{"formula": "SiH3(NMe2) adsorbed on Si(100)-(2×1), with one NH2 and one H on each dimer, and every NH2 on the same side of the row", "case": "coverage 0.85 per nm², intact", "xc": "ωB97M-V//r2SCAN+rVV10", "remark": "not checked against measurements", "adsorption energy, defined as E(adsorbate/surface) − E(surface) − E(free adsorbate) [eV]": -0.45}
{"formula": "SiH₄ adsorbed on the fluorinated α-Al₂O₃(0001) surface with a bridging F density of 15.3 nm⁻²", "case": "coverage 0.73 per nm², intact", "xc": "RPBE-D3//r2SCAN+rVV10", "remark": "not checked against measurements", "adsorption energy, defined as E(adsorbate/surface) − E(surface) − E(free adsorbate) [eV]": -0.19}
{"formula": "EtSH adsorbed on amorphous HfO2 with 6.7 OH per nm²", "case": "coverage 0.84 per nm², intact", "xc": "ωB97M-V//r2SCAN+rVV10", "remark": "not checked against measurements; one small patch, and a learned potential made the glass", "adsorption energy, defined as E(adsorbate/surface) − E(surface) − E(free adsorbate) [eV]": -1.01}
{"formula": "H₂S on amorphous SiO₂ (4.1 F per nm²)", "case": "coverage 0.69 per nm², intact", "xc": "RPBE-D3//r2SCAN+rVV10", "remark": "not checked against measurements; one small patch, and a learned potential made the glass; the surface is metastable, as it has a lower form", "adsorption energy, defined as E(adsorbate/surface) − E(surface) − E(free adsorbate) [eV]": -0.27}
{"formula": "MoH2Cp2 adsorbed on Mo(111)", "xc": "RPBE//rev-vdW-DF2", "remark": "the same calculation in rev-vdW-DF2 missed its lab check; some starts fell apart, so it may be short-lived", "energy of adsorption (negative = exothermic) [eV]": -1.41, "E_form (ref. Mo(s), CH₄(g), H₂(g)) [eV]": 11.70}
{"formula": "B₂H₆ on O-precovered Ru(0001) (quarter monolayer, hcp hollows, 2×2 periodicity)", "case": "coverage 0.99 per nm², intact", "xc": "r2SCAN+rVV10", "remark": "not checked against measurements; at best metastable, as a reacted form is lower in r2SCAN+rVV10", "adsorption energy, defined as E(adsorbate/surface) − E(surface) − E(free adsorbate) [eV]": -0.87}
{"formula": "SiBr₄ adsorbed on the clean RuAl(110) surface", "case": "coverage 1.00 per nm², intact", "xc": "r2SCAN+rVV10", "remark": "this method missed its lab check; at best metastable, as a reacted form is lower in r2SCAN+rVV10", "adsorption energy, defined as E(adsorbate/surface) − E(surface) − E(free adsorbate) [eV]": -1.26}
{"formula": "(3-aminopropyl)triethoxysilane adsorbed on Si0.5Ge0.5(100)-(2×1), with one H on each dimer atom", "case": "coverage 0.41 per nm², intact", "xc": "RPBE-D3//r2SCAN+rVV10", "remark": "not checked against measurements; one random arrangement of the alloy", "adsorption energy, defined as E(adsorbate/surface) − E(surface) − E(free adsorbate) [eV]": -0.64}